Computed values

| crystal | case | functional | remark | calculated HOMO–LUMO gap at the Γ point in a periodic sheet of 72 atoms [eV] |
|---|---|---|---|---|
| one Se atom on free-standing monolayer h-BN with a Stone–Wales defect | incident from below and resting where it lands, relaxed defect with inequivalent faces | HSE06-D3(BJ) on r2SCAN+rVV10 geometries | bonds of the sheet break open; the atom heals the defect | 3.95 |
| one O atom on free-standing monolayer h-BN with a Stone–Wales defect | incident from below and resting where it lands, relaxed defect with inequivalent faces | HSE06-D3(BJ) on r2SCAN+rVV10 geometries | the atom heals the defect | 5.15 |